Relaxed structures from a DFT study of these cases:
- an N dangling bond (backed by two Si and one Ga) with added F near the interface of Si3N4 on the polar faces of GaN
- an N dangling bond (backed by two Si and one Ga) near the interface of Si3N4 on the polar faces of GaN

They can include metastable forms and reference structures, such as a clean host or a free molecule. Learned potentials proposed many of the starting structures, and made any amorphous part.

A periodic cell (FGa75H21N146Si50, charge +1), relaxed in r2SCAN:
293
Lattice="11.4786 0 0 -0.4415 11.4701 0 -0.2932 -0.2245 23.9293" pbc="T T T"
H 7.445 10.191 0.005
N 10.132 1.183 0.432
N -0.016 6.569 0.615
N 9.149 4.367 0.692
N 6.103 4.946 0.748
N 1.673 0.389 0.836
N 6.973 1.935 0.774
N 3.824 2.672 0.832
N 10.523 9.598 0.802
N 4.289 11.059 0.807
N 0.726 3.524 0.864
N 3.027 5.739 0.859
N 8.278 7.324 0.938
N 5.237 8.05 0.899
N 2.132 8.804 0.915
N 7.414 10.361 0.999
Ga 8.71 2.465 1.258
Ga 9.225 10.937 1.349
Ga 6.526 0.237 1.422
Ga 0.385 1.632 1.366
Ga 5.677 3.137 1.41
Ga 4.722 6.23 1.411
Ga 1.759 6.985 1.404
Ga 10.103 7.809 1.385
Ga 0.827 10.145 1.424
Ga 3.349 0.872 1.483
Ga 2.563 4.051 1.469
Ga 10.909 4.825 1.46
Ga 7.815 5.529 1.464
Ga 3.888 9.296 1.528
Ga 6.969 8.58 1.568
N 0.344 1.713 3.336
N 8.783 2.479 3.264
N 10.091 7.826 3.331
N 9.212 10.917 3.31
N 6.529 0.17 3.378
N 3.462 0.925 3.415
N 5.644 3.235 3.362
N 2.558 3.974 3.406
N 10.948 4.802 3.364
N 7.859 5.525 3.379
N 4.801 6.291 3.379
N 1.679 7.057 3.377
N 3.901 9.34 3.436
N 0.8 10.105 3.386
N 6.989 8.59 3.466
Ga 1.669 0.43 4.006
Ga 10.081 1.218 3.999
Ga 7.001 1.968 3.956
Ga 3.892 2.714 4.032
Ga 0.792 3.482 4.004
Ga 9.19 4.242 3.993
Ga 6.088 5.006 4.02
Ga 3.015 5.778 3.993
Ga -0.067 6.576 4.031
Ga 8.335 7.311 4.023
Ga 2.11 8.837 4.033
Ga 10.519 9.626 3.995
Ga 7.445 10.405 4.009
Ga 5.219 8.056 4.065
Ga 4.343 11.137 4.056
N 7.004 1.975 5.923
N 9.207 4.262 5.936
N 3.021 5.789 5.949
N 10.523 9.637 5.944
N 1.684 0.449 5.967
N 10.089 1.216 5.956
N 3.901 2.733 5.975
N 0.806 3.498 5.953
N 6.113 5.019 5.958
N -0.073 6.569 5.97
N 8.339 7.331 5.957
N 5.227 8.08 5.993
N 2.126 8.864 5.976
N 7.451 10.404 5.955
N 4.344 11.151 5.994
Ga 6.56 0.2 6.596
Ga 3.446 0.957 6.616
Ga 0.376 1.724 6.627
Ga 8.758 2.483 6.586
Ga 5.672 3.232 6.59
Ga 2.574 4.01 6.599
Ga 10.975 4.775 6.591
Ga 7.88 5.542 6.565
Ga 4.783 6.285 6.597
Ga 1.71 7.071 6.588
Ga 10.098 7.867 6.601
Ga 7.005 8.615 6.573
Ga 3.896 9.361 6.603
Ga 0.806 10.142 6.621
Ga 9.212 10.905 6.609
N 8.764 2.501 8.535
N 5.674 3.237 8.54
N 10.996 4.789 8.539
N 7.887 5.567 8.5
N 4.797 6.286 8.539
N 1.723 7.083 8.525
N 10.115 7.906 8.544
N 7.011 8.629 8.512
N 3.905 9.359 8.539
N 6.557 0.199 8.553
N 3.452 0.971 8.567
N 0.392 1.734 8.594
N 2.581 4.017 8.554
N 0.822 10.153 8.587
N 9.221 10.916 8.565
Ga 9.212 4.304 9.128
Ga 6.138 5.018 9.15
Ga -0.051 6.601 9.124
Ga 8.345 7.356 9.117
Ga 5.25 8.081 9.118
Ga 10.091 1.235 9.19
Ga 7.002 1.983 9.183
Ga 3.904 2.754 9.208
Ga 0.838 3.519 9.238
Ga 3.022 5.799 9.183
Ga 2.144 8.858 9.19
Ga 7.453 10.401 9.175
Ga 4.327 11.148 9.155
Ga 1.714 0.452 9.268
Ga 10.549 9.682 9.269
N -0.051 6.646 11.042
N 8.37 7.389 11.033
N 5.278 8.053 11.05
N 10.076 1.266 11.129
N 9.214 4.356 11.052
N 6.159 4.997 11.1
N 3.023 5.811 11.127
N 2.168 8.84 11.139
N 7.449 10.409 11.143
N 4.294 11.113 11.09
N 1.733 0.455 11.25
N 7.01 1.976 11.152
N 3.907 2.772 11.165
N 0.84 3.547 11.236
N 10.565 9.757 11.298
Ga 6.494 0.168 11.689
Ga 8.787 2.585 11.7
Ga 10.974 4.887 11.651
Ga 7.887 5.638 11.71
Ga 4.813 6.266 11.679
Ga 10.117 7.912 11.728
Ga 7.026 8.603 11.683
Ga 3.96 9.296 11.685
Ga 3.508 0.979 11.842
Ga 0.362 1.733 11.843
Ga 5.682 3.233 11.756
Ga 1.687 7.06 11.766
Ga 9.145 11.023 11.847
Ga 2.615 4.069 11.91
Ga 0.946 10.121 11.938
H 3.832 1.154 13.431
H 0.202 1.559 13.38
N 6.125 0.007 13.523
N 8.957 2.996 13.555
N 10.822 5.237 13.592
N 8.106 5.806 13.627
N 5.031 6.126 13.58
N 10.042 7.845 13.637
N 7.03 8.312 13.58
N 1.431 7.153 13.691
N 4.109 8.721 13.659
N 5.589 3.157 13.844
N 2.962 4.309 13.79
N 9.047 0.051 13.909
N 1.582 9.862 13.857
H 0.008 4.564 14.003
H 4.317 9.662 14.031
H 6.561 3.404 14.069
Si 9.177 4.612 14.085
Si 8.443 7.441 14.138
Si 5.537 7.633 14.151
Si 4.575 4.67 14.329
Si -0.168 6.866 14.273
Si 2.43 8.378 14.344
Si 5.595 1.346 14.523
H 0.455 2.707 14.463
H 9.341 11.019 14.464
Si 6.993 11.212 14.579
Si 8.844 1.761 14.711
Si 0.845 10.671 15.099
N 0.564 3.449 15.158
N 7.256 1.4 15.259
Si 2.181 3.953 15.255
N 1.497 0.868 15.425
N 10.636 10.699 15.614
N 3.351 2.767 15.845
N 9.243 4.398 15.762
N 4.654 0.483 15.86
N 10.1 1.906 15.924
N 5.757 7.65 15.866
N 8.522 7.855 15.858
N 6.659 10.205 15.896
N 2.895 8.063 16.004
N 4.731 4.836 16.066
N -0.297 6.853 16.058
Si -0.108 0.851 16.244
Si 2.998 1.197 16.228
Si 10.648 3.532 16.195
H 9.07 5.202 16.347
N 1.976 5.313 16.397
Si 7.09 8.608 16.399
N 1.286 10.086 16.685
Si 5.32 10.902 16.839
Si 9.855 7.599 16.908
Si 4.435 7.896 16.852
Si 4.543 3.347 16.953
H 6.432 2.08 17.05
Si 3.472 5.392 17.171
Si 0.586 5.852 17.245
Si 2.621 9.298 17.163
Si -0.341 10.217 17.216
N 4.313 9.594 17.394
N -0.342 4.274 17.644
N 5.691 2.37 17.696
H 6.926 6.057 17.788
N 2.563 1.348 17.888
N 10.364 8.94 17.929
N -0.122 0.313 17.964
N 9.503 6.468 18.139
N 4.078 6.688 18.058
N 7.13 8.783 18.114
N 6.802 0.127 18.166
N 3.499 4.015 18.192
H 2.043 0.595 18.315
H 8.784 2.183 18.599
F 2.188 8.916 18.656
Si 8.013 5.981 18.781
N 0.748 6.846 18.819
Si 2.679 2.724 18.897
Si 7.352 10.38 18.851
Si 5.838 1.28 19.121
N 9.685 2.228 19.07
Si 10.101 3.915 19.052
N 8.389 4.411 19.326
Si 10.358 0.693 19.36
Si 10.655 6.561 19.461
N 8.958 10.689 19.457
Si 6.57 8.095 19.649
Si 10.075 9.3 19.615
Si 4.33 6.212 19.77
N 4.418 11.274 19.908
N 3.91 2.234 19.995
N 1.358 3.035 19.995
N 5.463 4.849 20.127
N 10.955 4.984 20.111
N 4.963 7.842 20.148
N 7.537 6.836 20.217
N 6.593 9.737 20.263
N 6.425 2.422 20.355
Si 7.137 4 20.41
Si 1.751 7.285 20.407
N 9.905 7.802 20.379
N 2.673 5.846 20.454
N 2.113 0.367 20.557
Si 4.722 9.595 20.583
N -0.122 9.916 20.611
Si 4.925 3.326 20.736
Si 1.127 4.642 20.666
Si 3.772 0.736 20.756
N 2.756 9.053 20.887
Si 1.472 10.238 21.019
H -0.531 10.811 21.004
N 10.952 0.924 21.114
Si 1.087 1.638 21.078
Si 8.664 7.358 21.488
H 0.11 8.209 21.712
N 0.648 7.345 21.787
Si 7.099 10.037 21.9
N 8.252 0.224 22.157
N 7.339 4.264 22.157
N 8.062 8.706 22.316
N 2.487 9.751 22.334
N 5.255 9.968 22.27
N 4.05 0.863 22.441
N 4.497 3.565 22.38
N 0.734 4.797 22.369
N 9.502 6.002 22.393
H 7.469 0.814 22.469
Si 9.729 1.21 22.513
N 10.08 2.991 22.523
H 5.439 6.061 22.531
N 1.643 2.281 22.566
Si -0.232 6.176 22.762
Si 8.929 4.357 22.851
Si 5.758 4.675 22.933
Si 3.408 2.347 23.05
Si 3.913 10.736 23.015
Si 0.339 3.316 23.082
H 10.181 9.374 23.71
H 4.978 7.898 23.809
H 1.906 8.646 23.821
H 7.928 7.248 23.857

A periodic cell (FGa75H21N146Si50, charge +1), relaxed in r2SCAN:
293
Lattice="11.4786 0 0 -0.4415 11.4701 0 -0.2932 -0.2245 23.9293" pbc="T T T"
H 7.257 10.274 0.03
N 10.153 1.239 0.442
N -0.002 6.626 0.57
N 9.168 4.408 0.694
N 1.678 0.44 0.819
N 6.983 1.971 0.781
N 3.831 2.728 0.837
N 0.744 3.572 0.84
N 6.113 4.989 0.768
N 3.036 5.783 0.838
N 2.154 8.861 0.831
N 10.53 9.639 0.786
N 4.292 11.104 0.782
N 8.291 7.357 0.942
N 5.253 8.086 0.891
N 7.409 10.408 1.017
Ga 8.721 2.498 1.266
Ga 9.224 10.975 1.327
Ga 6.522 0.28 1.449
Ga 0.397 1.678 1.369
Ga 5.686 3.174 1.416
Ga 10.931 4.87 1.445
Ga 4.729 6.272 1.416
Ga 1.772 7.037 1.375
Ga 10.113 7.854 1.377
Ga 0.835 10.193 1.388
Ga 3.36 0.911 1.457
Ga 2.574 4.097 1.47
Ga 7.827 5.565 1.473
Ga 3.906 9.347 1.491
Ga 6.983 8.619 1.572
N 0.351 1.744 3.335
N 8.79 2.506 3.268
N 1.684 7.092 3.349
N 10.099 7.852 3.322
N 9.216 10.943 3.297
N 6.528 0.202 3.396
N 3.466 0.954 3.399
N 5.649 3.262 3.366
N 2.563 4.008 3.403
N 10.958 4.833 3.351
N 7.867 5.551 3.384
N 4.803 6.319 3.378
N 3.903 9.369 3.406
N 0.809 10.13 3.356
N 6.994 8.616 3.469
Ga 1.677 0.454 3.994
Ga 10.087 1.24 3.996
Ga 7.006 1.998 3.967
Ga 3.895 2.738 4.028
Ga 0.799 3.51 4.004
Ga 9.201 4.268 3.992
Ga 6.092 5.033 4.021
Ga 3.016 5.81 3.99
Ga -0.058 6.605 4.024
Ga 8.343 7.337 4.024
Ga 2.116 8.867 4.02
Ga 10.528 9.654 3.982
Ga 7.45 10.432 4.008
Ga 5.219 8.086 4.058
Ga 4.338 11.162 4.052
N 7.007 1.989 5.929
N 9.213 4.274 5.935
N 3.019 5.805 5.944
N 10.529 9.65 5.934
N 1.686 0.459 5.958
N 10.092 1.226 5.954
N 3.901 2.745 5.973
N 0.808 3.51 5.953
N 6.114 5.033 5.957
N -0.067 6.582 5.963
N 8.343 7.343 5.957
N 5.225 8.095 5.986
N 2.128 8.877 5.963
N 7.455 10.417 5.953
N 4.342 11.162 5.991
Ga 6.559 0.21 6.594
Ga 3.446 0.968 6.618
Ga 0.379 1.732 6.626
Ga 8.762 2.492 6.59
Ga 5.673 3.244 6.592
Ga 2.576 4.023 6.6
Ga 10.978 4.787 6.592
Ga 7.883 5.553 6.565
Ga 4.783 6.298 6.594
Ga 1.712 7.087 6.591
Ga 10.103 7.88 6.6
Ga 7.005 8.626 6.57
Ga 3.893 9.373 6.605
Ga 0.809 10.153 6.62
Ga 9.216 10.913 6.609
N 8.763 2.495 8.539
N 5.672 3.235 8.54
N 10.995 4.787 8.54
N 7.886 5.564 8.498
N 4.793 6.282 8.534
N 1.722 7.087 8.528
N 10.116 7.905 8.545
N 7.008 8.626 8.508
N 3.899 9.356 8.541
N 6.554 0.195 8.551
N 3.449 0.968 8.569
N 0.394 1.726 8.595
N 2.58 4.016 8.555
N 0.822 10.151 8.587
N 9.22 10.909 8.565
Ga 9.209 4.299 9.129
Ga -0.05 6.598 9.128
Ga 8.343 7.353 9.114
Ga 5.246 8.077 9.115
Ga 10.091 1.225 9.193
Ga 6.997 1.976 9.187
Ga 3.903 2.75 9.211
Ga 0.837 3.512 9.238
Ga 6.135 5.015 9.152
Ga 3.02 5.798 9.188
Ga 2.139 8.859 9.21
Ga 7.448 10.397 9.176
Ga 4.325 11.143 9.16
Ga 1.715 0.443 9.28
Ga 10.553 9.679 9.277
N -0.053 6.627 11.046
N 8.363 7.372 11.029
N 5.272 8.034 11.04
N 10.073 1.236 11.133
N 9.205 4.335 11.055
N 6.154 4.981 11.102
N 3.016 5.797 11.132
N 7.438 10.392 11.143
N 4.289 11.097 11.093
N 7.001 1.954 11.155
N 3.906 2.755 11.167
N 0.834 3.522 11.236
N 2.159 8.83 11.163
N 1.734 0.429 11.267
N 10.568 9.74 11.31
Ga 10.969 4.863 11.644
Ga 6.485 0.148 11.708
Ga 8.782 2.556 11.691
Ga 7.88 5.623 11.712
Ga 4.809 6.252 11.686
Ga 10.11 7.895 11.719
Ga 7.014 8.584 11.681
Ga 3.961 9.277 11.699
Ga 3.509 0.962 11.848
Ga 0.36 1.706 11.848
Ga 5.68 3.216 11.77
Ga 1.683 7.045 11.788
Ga 2.611 4.049 11.908
Ga 9.135 10.99 11.852
Ga 0.946 10.103 12.002
H 3.841 1.138 13.449
H 0.214 1.503 13.385
N 6.086 -0.041 13.536
N 8.959 2.931 13.547
N 10.808 5.19 13.585
N 8.103 5.778 13.636
N 5.027 6.098 13.584
N 10.027 7.816 13.623
N 7.017 8.284 13.572
N 4.123 8.686 13.639
N 1.417 7.124 13.713
N 2.957 4.26 13.786
N 9.009 -0.034 13.936
N 5.576 3.128 13.853
N 1.6 9.812 13.937
H 0.001 4.519 13.988
H 4.314 9.621 14.036
H 6.547 3.36 14.094
Si 9.158 4.557 14.066
Si 8.429 7.427 14.13
Si -0.194 6.827 14.247
Si 5.532 7.605 14.167
Si 4.565 4.644 14.329
H 0.457 2.614 14.43
Si 2.462 8.334 14.381
Si 5.549 1.296 14.544
H 9.298 10.925 14.471
Si 6.934 11.157 14.617
Si 8.814 1.684 14.698
N 0.555 3.354 15.135
Si 2.18 3.866 15.242
N 7.228 1.359 15.253
Si 0.939 10.542 15.27
N 1.509 0.763 15.504
N 9.2 4.285 15.735
N 10.704 10.552 15.735
N 3.358 2.708 15.846
N 8.509 7.92 15.838
N 4.624 0.414 15.909
N 10.094 1.774 15.894
N 5.777 7.605 15.887
N 6.555 10.163 15.93
N -0.426 6.739 16.026
N 3.007 8.087 15.97
Si 10.606 3.395 16.125
N 4.708 4.816 16.065
Si -0.107 0.737 16.267
Si 3.005 1.142 16.283
H 9.066 5.087 16.332
N 1.95 5.221 16.373
Si 7.062 8.601 16.431
Si 4.443 7.934 16.843
Si 9.808 7.603 16.878
N 1.375 10.009 16.919
Si 5.208 10.806 16.928
H 6.409 2.042 17.04
Si 4.529 3.329 16.962
Si 0.499 5.696 17.112
Si 3.458 5.399 17.16
Si -0.266 10.155 17.348
N 11.066 4.176 17.561
F 1.429 7.521 17.56
Si 2.441 8.906 17.581
N 4.252 9.494 17.608
N 5.691 2.356 17.702
N 2.579 1.361 17.93
H 6.761 5.957 17.855
N -0.113 0.296 18.017
N 10.44 8.833 18.048
N 9.318 6.477 18.089
N 4.061 6.705 18.072
N 6.827 0.101 18.161
N 3.497 4.02 18.187
N 7.133 8.765 18.155
H 2.116 0.592 18.387
Si 7.867 5.98 18.818
Si 2.681 2.744 18.918
Si 10.077 3.911 18.95
N 0.445 6.235 18.903
Si 7.368 10.375 18.869
Si 5.91 1.273 19.122
N 9.689 2.247 19.113
Si 10.397 0.704 19.404
H 8.712 2.223 19.393
N 8.438 4.475 19.433
Si 10.353 6.732 19.391
N 2.03 8.79 19.464
N 8.98 10.714 19.494
Si 6.501 8.156 19.712
Si 10.116 9.385 19.709
Si 4.311 6.307 19.795
N -0.316 5.218 19.874
N 4.971 -0.053 19.953
N 1.317 3.075 19.98
N 3.823 2.312 20.106
N 5.451 4.911 20.149
Si 1.616 7.283 20.199
N 6.427 2.485 20.343
N 7.475 6.87 20.26
N 4.897 7.938 20.268
N 6.65 9.772 20.318
N 2.611 5.88 20.375
N 9.824 7.891 20.429
N 2.139 0.336 20.512
Si 7.123 4.053 20.469
Si 1.704 10.078 20.639
Si 4.907 3.377 20.741
Si 1.285 4.658 20.708
N -0.044 9.921 20.708
Si 3.776 0.758 20.795
Si 4.77 9.764 20.798
N 10.989 0.951 21.145
Si 1.129 1.613 21.065
H -0.391 10.754 21.205
Si 8.611 7.382 21.54
N 0.679 7.4 21.707
H 0.184 8.296 21.663
N 3.13 9.895 21.702
Si 7.224 10.111 21.934
N 8.356 0.294 22.146
N 7.345 4.308 22.194
N 0.706 4.834 22.318
N 9.53 6.008 22.328
N 4.507 3.654 22.395
N 8.113 8.738 22.387
N 5.513 10.174 22.398
H 7.568 0.825 22.543
N 4.074 0.96 22.47
Si 9.796 1.255 22.519
N 1.672 2.334 22.535
N 10.101 3.042 22.503
H 5.486 6.13 22.559
Si -0.21 6.245 22.715
Si 8.944 4.384 22.861
Si 5.766 4.735 22.958
Si 4.041 10.848 22.969
Si 3.43 2.422 23.052
Si 0.355 3.346 23.058
H 1.921 8.632 23.739
H 10.169 9.4 23.695
H 5.004 7.917 23.801
H 7.926 7.307 23.866

A periodic cell (FGa75H21N146Si50, charge +1), relaxed in r2SCAN:
293
Lattice="11.4786 0 0 -0.4415 11.4701 0 -0.2932 -0.2245 23.9293" pbc="T T T"
N 10.218 1.223 0.436
N 9.174 4.348 0.712
N 1.738 0.417 0.834
N 7.022 1.94 0.78
N 3.897 2.724 0.83
N 6.165 4.975 0.761
N -0.039 6.473 0.842
N 4.38 11.077 0.759
N 0.8 3.554 0.853
N 3.069 5.766 0.866
N 5.287 8.069 0.893
N 2.215 8.83 0.905
N 10.566 9.609 0.94
N 8.337 7.334 0.951
N 7.475 10.387 0.98
Ga 8.752 2.463 1.277
Ga 3.427 0.898 1.435
Ga 0.462 1.664 1.364
Ga 5.738 3.158 1.42
Ga 4.767 6.251 1.425
Ga 0.888 10.191 1.446
Ga 9.267 10.975 1.373
Ga 6.584 0.257 1.471
Ga 2.62 4.07 1.49
Ga 10.933 4.746 1.549
Ga 7.865 5.534 1.503
Ga 1.801 6.983 1.464
Ga 10.142 7.809 1.507
Ga 7.024 8.606 1.55
Ga 3.97 9.344 1.531
N 0.375 1.718 3.336
N 8.806 2.48 3.279
N 9.228 10.93 3.328
N 6.552 0.177 3.404
N 3.498 0.934 3.386
N 5.676 3.244 3.367
N 2.584 3.984 3.419
N 10.965 4.772 3.436
N 7.886 5.53 3.407
N 4.824 6.301 3.385
N 1.702 7.067 3.408
N 10.105 7.828 3.417
N 3.931 9.356 3.432
N 0.835 10.109 3.395
N 7.016 8.597 3.45
Ga 1.707 0.44 4.001
Ga 10.109 1.226 4.013
Ga 7.024 1.975 3.978
Ga 3.92 2.715 4.031
Ga 0.825 3.47 4.04
Ga 9.201 4.233 4.035
Ga 6.106 5.012 4.034
Ga 3.041 5.783 4.018
Ga 10.545 9.643 4.018
Ga 7.466 10.408 4.026
Ga -0.047 6.563 4.067
Ga 8.341 7.317 4.063
Ga 5.244 8.067 4.066
Ga 2.14 8.848 4.051
Ga 4.36 11.15 4.068
N 7.002 1.968 5.931
N 1.689 0.444 5.959
N 10.091 1.21 5.961
N 3.901 2.725 5.971
N 0.811 3.487 5.975
N 9.199 4.254 5.964
N 6.104 5.015 5.963
N 3.017 5.786 5.962
N -0.072 6.562 5.994
N 8.326 7.328 5.984
N 5.221 8.08 5.99
N 2.126 8.86 5.982
N 10.525 9.637 5.957
N 7.446 10.397 5.963
N 4.34 11.148 5.999
Ga 6.552 0.193 6.608
Ga 3.442 0.952 6.627
Ga 0.378 1.709 6.636
Ga 8.754 2.468 6.598
Ga 5.666 3.225 6.595
Ga 2.578 4.002 6.611
Ga 10.974 4.764 6.605
Ga 7.867 5.534 6.58
Ga 4.777 6.285 6.606
Ga 1.708 7.071 6.609
Ga 10.093 7.864 6.613
Ga 6.989 8.614 6.592
Ga 3.889 9.359 6.615
Ga 0.806 10.141 6.63
Ga 9.207 10.898 6.619
N 8.736 2.475 8.533
N 5.645 3.219 8.535
N 10.972 4.774 8.543
N 7.851 5.547 8.503
N 4.764 6.276 8.54
N 1.697 7.08 8.539
N 6.965 8.618 8.521
N 3.867 9.348 8.543
N 6.526 0.183 8.559
N 3.423 0.954 8.568
N 0.368 1.709 8.59
N 2.562 4.002 8.554
N 10.082 7.894 8.55
N 0.794 10.14 8.585
N 9.188 10.895 8.564
Ga 9.182 4.278 9.111
Ga 6.095 4.999 9.147
Ga -0.079 6.59 9.128
Ga 8.302 7.342 9.105
Ga 5.2 8.071 9.132
Ga 10.065 1.211 9.187
Ga 6.971 1.968 9.187
Ga 3.878 2.732 9.215
Ga 0.814 3.495 9.229
Ga 2.988 5.784 9.19
Ga 2.107 8.856 9.218
Ga 7.42 10.387 9.187
Ga 4.293 11.132 9.169
Ga 1.685 0.431 9.284
Ga 10.522 9.672 9.275
N 9.164 4.313 11.023
N -0.1 6.631 11.041
N 8.286 7.361 11.011
N 10.03 1.225 11.11
N 6.963 1.955 11.147
N 6.089 4.968 11.088
N 2.963 5.785 11.127
N 5.185 8.036 11.059
N 7.393 10.381 11.148
N 4.24 11.089 11.096
N 1.678 0.421 11.249
N 3.865 2.739 11.158
N 0.794 3.513 11.206
N 2.098 8.843 11.167
N 10.512 9.735 11.291
Ga 10.928 4.848 11.603
Ga 6.439 0.15 11.689
Ga 8.75 2.539 11.683
Ga 7.829 5.588 11.652
Ga 4.75 6.238 11.679
Ga 10.031 7.897 11.68
Ga 6.937 8.575 11.668
Ga 3.883 9.286 11.726
Ga 0.313 1.705 11.839
Ga 5.63 3.203 11.766
Ga 1.647 7.054 11.776
Ga 9.096 10.992 11.85
Ga 3.446 0.951 11.863
Ga 2.561 4.028 11.892
Ga 0.867 10.112 12.007
H 3.687 1.089 13.434
H 0.149 1.528 13.358
N 6.075 -0.001 13.514
N 8.966 2.913 13.531
N 10.746 5.191 13.515
N 6.878 8.228 13.545
N 8.004 5.698 13.557
N 4.915 6.089 13.581
N 9.885 7.8 13.573
N 1.354 7.17 13.685
N 3.975 8.704 13.727
N 2.893 4.209 13.764
N 9.032 -0.017 13.903
N 5.533 3.131 13.86
N 1.433 9.867 13.949
H -0.069 4.528 13.967
Si 9.116 4.542 14.024
H 6.498 3.402 14.088
Si -0.278 6.832 14.123
Si 8.281 7.333 14.054
H 4.214 9.638 14.099
Si 5.388 7.597 14.159
Si 4.48 4.624 14.315
Si 2.276 8.423 14.44
H 9.319 10.931 14.444
H 0.369 2.603 14.5
Si 5.577 1.327 14.567
Si 6.954 11.181 14.55
Si 8.831 1.7 14.71
N 0.447 3.428 15.104
N 7.246 1.363 15.237
Si 2.105 3.818 15.218
Si 0.857 10.669 15.299
N 1.212 0.916 15.395
N 9.141 4.321 15.702
N -0.444 6.791 15.843
N 8.3 7.666 15.761
N 10.616 10.498 15.76
N 4.679 0.516 15.879
N 3.228 2.634 15.863
N 5.57 7.644 15.894
N 6.614 10.162 15.852
N 10.009 1.807 15.997
N 4.625 4.807 16.055
Si 10.546 3.45 16.156
N 2.668 8.258 16.174
H 8.97 5.148 16.253
N 1.927 5.266 16.265
Si -0.203 0.717 16.369
Si 2.798 1.012 16.354
Si 6.977 8.562 16.36
Si 9.805 7.768 16.557
N 1.865 10.746 16.699
Si 4.25 8.056 16.82
N 10.144 9.486 16.762
Si 5.319 10.944 16.806
Si 4.412 3.293 16.926
Si 0.467 5.798 16.943
H 6.367 2.143 16.974
Si 3.379 5.396 17.12
N 11.03 4.339 17.533
Si 2.633 9.582 17.523
N 4.376 9.642 17.502
N 5.665 2.435 17.663
H 6.979 6.258 17.821
N 2.453 1.511 17.979
N 6.853 0.194 18.07
N -0.118 0.456 18.092
N 3.749 6.833 18.115
N 9.576 6.934 18.082
N 7.143 8.836 18.075
N 3.478 4.092 18.189
Si 10.298 10.335 18.206
N 0.777 6.896 18.276
H 2.013 0.763 18.491
H 8.805 2.394 18.701
Si 8.145 6.251 18.72
Si 7.396 10.462 18.741
Si 5.963 1.364 19.049
Si 2.659 2.859 18.966
Si 10.173 4.099 19.034
F -0.201 9.447 19.049
Si 2.209 7.33 19.059
N 9.681 2.451 19.215
Si 10.848 6.784 19.25
N 2.263 9.064 19.239
N 8.984 10.907 19.182
N 8.481 4.675 19.283
Si 10.357 0.929 19.461
Si 6.633 8.234 19.641
Si 4.379 6.351 19.919
N 5.107 0.021 19.952
N -0.383 5.221 19.964
N 3.887 2.381 20.08
N 1.359 3.201 20.064
N 5.498 5.01 20.137
N 6.5 2.598 20.243
N 7.676 7.031 20.224
N 5.045 7.981 20.21
N 2.575 6.114 20.283
N 6.812 9.838 20.27
Si 7.215 4.167 20.351
N 2.255 0.376 20.511
N 10.304 7.735 20.503
Si 4.989 3.437 20.706
Si 1.171 4.879 20.677
Si 1.919 10.103 20.732
Si 3.883 0.829 20.767
Si 4.968 9.85 20.784
N 11.081 1.012 21.115
Si 1.239 1.688 21.06
Si 8.893 7.296 21.386
H -0.059 10.953 21.354
N 0.374 10.037 21.52
Si 10.717 8.844 21.677
N 3.386 9.896 21.686
Si 7.519 10.236 21.822
N 8.513 0.411 22.03
N 7.397 4.309 22.128
N 8.843 8.998 22.085
H 7.673 0.932 22.309
N 4.583 3.685 22.369
N 0.742 4.993 22.39
N 5.78 10.211 22.379
N 4.195 0.981 22.456
Si 9.928 1.327 22.526
N 10.198 3.082 22.532
N 9.485 5.981 22.461
N 1.759 2.388 22.554
H 5.586 6.147 22.577
N 0.104 7.808 22.695
Si 8.96 4.343 22.876
Si 5.847 4.735 22.947
Si 3.515 2.441 23.041
Si -0.333 6.221 23.016
Si 4.241 10.877 22.953
Si 0.457 3.439 23.064
H 0.599 8.248 23.447
H 5.004 7.892 23.802
H 2.108 8.644 23.83
H 8.075 7.114 23.865
H 10.177 9.351 23.861
H 6.963 10.118 23.92
